Simulation summary

Compound; Symmetry; System; Theory; Remark; ΔE_f [eV atom⁻¹]
triclinic SnTiHf4S12; P-1, #2; -; DFT-LDA; doubtful: it includes the strain energy of another functional's geometry; -1.4
Sn2GeTeSe5; -; ultrathin sheet; DFT-LDA; -; -0.1
tetragonal CuRu2Ti; P4/mmm, #123; -; DFT (PBE); doubtful: it includes the strain energy of another functional's geometry; -0.1
trigonal C5Si3; P3m1, #156; -; SevenNet-0 (machine-learned potential); -; 0.3